First-principles data

Formula, Theory, Minimum interfacial distance [angstrom], Interface dipole potential step ΔV [eV]
vanadium aluminum carbide (0001) [P6₃/mmc]/tin dioxide (101) [P4₂/mnm] interface, r²SCAN+rVV10, 1.92, -0.64
P6422 TaSi2(10-10) on Pbam Pb3O4(100), r²SCAN+rVV10, 1.68, -0.84
tantalum diboride (10-11) [P6/mmm]/germanium telluride (11-20) [R3m] interface, r²SCAN+rVV10, 2.13, -0.23
Cmcm CaAg(010) on P63mc BeO(0001)A, r²SCAN+rVV10, 2.25, 1.26
molybdenum dioxide (100) [P4₂/mnm]/iron(II) fluoride (101) [P4₂/mnm] interface, r²SCAN+rVV10, 1.88, 1.93
pentavanadium trisilicide (100) [I4/mcm]/BaZrN₂(001) [P4/nmm] interface, r²SCAN+rVV10, 1.90, 2.76
cobalt monogermanide (110) [C2/m]/Ge₄As₂Te₇(0001) [R-3m] interface, r²SCAN+rVV10, 2.36, 0.26
lutetium monosulfide (100) [Fm-3m]/calcium sulfide (100) [Fm-3m] interface, r²SCAN+rVV10, 3.03, 0.18